DFT results

- amorphous SiO<sub>2</sub> with an OH coverage of 4.1 nm⁻², etch step (*O)SiF3 + HF(g) → *OH + SiF4(g) (HF breaking the last Si-O back bond; once the site has reacted with 2 HF), at a site where one Si atom starts bonded to F at 1.56, F at 1.57, F at 1.57, O at 1.60 Å, 1.45 nm² cell: transition-state theory on rev-vdW-DF2//r2SCAN+rVV10 (remark: r2SCAN+rVV10 missed its lab check on barriers; a lower path may exist; one patch of a glass that a learned potential made; one site of one small amorphous model; the surface is metastable, as it has a lower form) log10 of the rate constant of crossing the barrier in s⁻¹ (from the adsorbed state, 25 °C) -8.5, log10 of the rate constant of crossing the barrier in s⁻¹ (from the adsorbed state, 250 °C) 0.4, log10 of the rate constant of crossing the barrier in s⁻¹ (from the adsorbed state, 600 °C) 5.1